rev-vdW-DF2//r2SCAN+rVV10 predicts that the reaction PCl3(g) → PCl2* + Cl* (dissociative adsorption) at the two atoms of one dimer (bare Ge and bare Ge) on otherwise H-passivated Ge(001)-2×1 surface (2.56 nm² cell) (remark: r2SCAN+rVV10 missed its lab check on barriers; a higher saddle may lie on the way) has an activation energy from the adsorbed state of 0.54 eV, a ΔE‡ measured from the infinitely separated reactants of -0.16 eV, a reverse barrier height Eb,rev of 1.79 eV and a ΔE‡_overall, largest rise from any state to a subsequent one of 0.54 eV.
HSE06-D3(BJ)//r2SCAN+rVV10 predicts that the reaction N-H* + HfBr4 → N-HfBr3* + HBr (first ligand exchange) on (0001) surface of β-Si3N4 covered by 6.0 NH2 and 6.0 NH per nm² (1.50 nm² cell) (remark: r2SCAN+rVV10 missed its lab check on barriers; a lower path may exist) has an activation energy from the adsorbed state of 0.65 eV.
r2SCAN+rVV10 predicts that the reaction Mg-O-H* + ZnEt2 → Mg-O-ZnEt* + C2H6 (next cycle's ligand exchange; following O-H* + MgCp2 → O-Mg(C5H5)* + CpH and then O-Mg(C5H5)* + H2O → O-Mg(OH)* + CpH; the grafted Mg is bonded to two O and one OH of the surface) on hydroxylated α-cristobalite SiO2(101) (single silanols, 4.9 OH/nm²) (1.63 nm² cell) (remark: this method missed its lab check on barriers; other bonds change too; the starting surface has a lower form) has an activation energy from the adsorbed state of 0.21 eV, an energy of the activated complex with the isolated reactants taken as zero of -0.90 eV, a backward activation energy from the adsorbed product complex of 1.62 eV and an effective barrier with desorption included (largest climb from any state to a later one along the reaction path) of 0.21 eV.
r2SCAN+rVV10 predicts that the etch step (*Si)(*SiH)Si(OH)2 + OH(g) → Si-O-Si, with the radical bridging the two atoms whose bond has parted (OH• breaking the Si-Si chain bond; once the site has reacted with 1 H2O) on Si(110) with one H on each top Si atom (1.25 nm² cell) (remark: this method missed its lab check on barriers; no saddle was found; semilocal DFT tends to lower or remove radicals' barriers) has an ETS − EIS of 0.00 eV.
RPBE//r2SCAN+rVV10 gives the etch step CH3Cl(g) → CH3 (on 1 O) + Cl (on 1 Al) (CH3Cl breaking its C-Cl bond) on clean (1-102) face of α-phase Al2O3 (1.22 nm² cell) (remark: not checked against measurements) an activation energy from the adsorbed state of 1.62 eV, a transition-state energy minus the sum of the isolated reactant energies of 1.60 eV and a back-reaction barrier of 1.95 eV.